Crystal  Space group  System  Method  Result
YUSe₅  P4₂mc  -  r²SCAN  volume 23.0 Å³ per atom
ordered Mg₀.₇₅Zn₀.₂₅S  P4̄3m  start: r²SCAN  G0W0 from r2SCAN  least direct gap by G0W0 from r2SCAN 4.95 eV; excess of the least direct gap over the band gap by G0W0 from r2SCAN 0.00 eV